First-principles data

Zr2Si3C5 [R3m, no. 160] by DFT (PBE) → formation energy -0.08 eV per atom